{"compound": "CuGeP2", "space_group": "I-42d", "system": "(001) surface", "method": "r2SCAN", "work function Φ [eV]": 5.11}
{"compound": "tetragonal WPt", "space_group": "P4/mmm", "system": "(101) surface plane", "method": "PBE", "work function Φ [eV]": 5.13}
{"compound": "B2 CoGa", "system": "(221) surface plane", "method": "r2SCAN", "work function Φ [eV]": 4.60}
{"compound": "CoS2", "space_group": "P-3m1", "system": "(0001) surface, no spin", "method": "PBE", "work function Φ [eV]": 5.97}